crystal & symmetry & method & formation energy per atom [eV per atom] \\
\hline
Al$_4$Co$_4$Pd$_6$SbSc$_5$ & I-4 & r²SCAN & -0.73 \\
NSc$_3$Zr & C2/m & r²SCAN & -0.86 \\
B$_2$N$_5$Ta$_{12}$ & Cm & r²SCAN & -0.95 \\
In2SiO3 & P-1 & r²SCAN & -1.99 \\
Sc2WN4 & P21/m & r²SCAN & -1.35 \\
Mn$_3$P$_4$RuTi & P2$_1$/m & r2SCAN+rVV10 & -0.39 \\
NTc & Im-3 & r²SCAN & -0.12 \\
BiLa$_2$S & P6$_3$/mmc & r²SCAN & -1.75 \\
GeW$_6$ & Cmcm & r²SCAN & 0.11 \\
ScIn5O4 & P-3m1 & r²SCAN & -1.68 \\
As$_3$Au$_3$CuNb & Cm & r2SCAN+rVV10 & -0.21 \\
As$_2$TeZr$_2$ & P2$_1$/m & r2SCAN+rVV10 & -1.12 \\